When Ca8Pd (Fm-3m) is calculated with PET-OMat-S (machine-learned potential), the volume is 39 Å³/atom. When the Ti-Co compound Ti₂Co₇ (Fmmm, orthorhombic) is calculated with PET-OMat-S (machine-learned potential), the volume is 12 Å³/atom.